{"compound": "Ag9 La3 Pd2", "space_group": "#71", "method": "DFT (r2SCAN)", "absorption of a small sphere in water (400 to 700 nm) [μm²/μm³]": 25, "absorption of a small sphere in water (700 to 1350 nm) [μm²/μm³]": 5.6}
{"compound": "Ba2 Cs1 O5 Pu1", "space_group": "#71", "method": "DFT (r2SCAN)", "net moment [μB/atom]": 0.33}